Calculated properties

Y3Sb2As (space group Immm)
functional: PBE
mean bond length at the As site for 6-fold coordination: 2.973 Å

CdZnO2 (space group R3m)
functional: SevenNet-l3i5 (machine-learned potential)
bulk elastic modulus: 111 GPa

NiPtGeSi (space group P21/m)
functional: PBEsol
a-axis lattice constant: 5.314 Å
unit cell dimension b: 3.537 Å
unit-cell edge length c: 5.994 Å
crystal density: 10.45 g/cm^3
nearest-neighbor distance averaged over all atoms: 2.361 Å
β (conventional cell): 90.11 degrees

SnSi2Ge3 (space group P3m1), (11-20) facet, H-capped slab of thickness 6.1 Å
functional: PBE
electron affinity: 3.22 eV

Ti8C5 (space group R-3m), neutral vacant titanium site (3-fold site), in the titanium-rich limit, using a cell of 26 atoms
functional: r2SCAN+D3(BJ)
energy of formation: 4.91 eV

BiSbSeTe2 (space group C2/m)
functional: PET-OMAD-S+D3(BJ) (machine-learned potential)
enthalpy of formation: -0.24 eV/atom

InAl5N6 (space group C2/m), (010) facet, 13.3 Å thick
functional: r2SCAN
remark: doubtful: it includes the strain energy of another functional's geometry
surface formation energy: 3.53 J m-2

As4P3Br3 (space group Cm), free-standing 2D crystal, thickness 1 layer
functional: HSE06@PBE
calculated band gap: 1.46 eV

NiO (space group Fm-3m), (110) surface, 5.7 Å film
functional: rev-vdW-DF2
remark: doubtful: it includes the strain energy of another functional's geometry
surface formation energy: 1.05 J m-2

Pt2Mo-type Ni2V, (001) facet, 15.0 Å thick
functional: revPBE
remark: doubtful: it includes the strain energy of another functional's geometry
surface formation energy: 2.47 J m-2

Cu2SrSb2 (space group P4/nmm), (110) facet, 9.0 Å thick
functional: PBEsol
surface formation energy: 0.71 J m-2

InScO3 (space group C2/m)
functional: PBEsol
mean atomic volume: 12.6 Å^3/atom

Nb2TaN3 (space group Cm)
functional: PBE
calculated width of the largest electronic gap close to E_F: 0.466 eV
calculated energy gap between occupied and unoccupied states: 0.466 eV

Ni2LaP2 (space group I4/mmm), (100) facet, 8.0 Å thick
functional: PET-OMat-S (machine-learned potential)
surface formation energy: 1.04 J m-2

Al2CuTi (space group Imm2)
functional: PET-OMat-S (machine-learned potential)
remark: without LO-TO splitting
highest-frequency Γ mode without LO–TO splitting: 374 cm⁻¹

VWSe3S, free-standing 2D crystal
functional: PBEsol
nearest-neighbor distance averaged over all atoms: 2.414 Å
distance between the outermost atomic planes: 3.310 Å
a-axis lattice constant: 3.243 Å
unit cell dimension b: 5.626 Å
mean bond length at the S site for 3-fold coordination: 2.336 Å
mean bond length at the Se site for 3-fold coordination: 2.503 Å

FeB-type TiSi (space group Pnma)
functional: LDA
mean atomic volume: 14.1 Å^3/atom

YPtSb (space group F-43m), Sn substituting for Sb, 1 in 8
functional: PET-OMat-S+D3(BJ) (machine-learned potential)
substitutional energy: 0.34 eV

TaNbCN (space group R3m)
functional: PBE
electronic density of states near the Fermi level (within about 0.4 eV): 0.302 states/eV per atom

Ge2Sb2Se5 (space group P-3m1)
functional: r2SCAN+rVV10
hole eff. mass (directional harmonic avg.): 0.190 mₑ

Ag3CsS2 (space group C2/m), (100) facet, 7.3 Å thick
functional: LDA
ionization energy: 4.27 eV

PdPtTe2 (space group R3m), (11-20) surface, 8.0 Å film
functional: revPBE
electronic density of states near the Fermi level (within about 0.2 eV): 0.680 states/eV per atom

In2AsO5 (space group P-1)
functional: MACE-MPA-0 (machine-learned potential)
enthalpy of formation: -1.54 eV/atom

CSi7 (space group Amm2), neutral vacant carbon site, in the carbon-rich limit, using a cell of 32 atoms
functional: r2SCAN
remark: doubtful: it includes the strain energy of another functional's geometry
energy of formation: 1.42 eV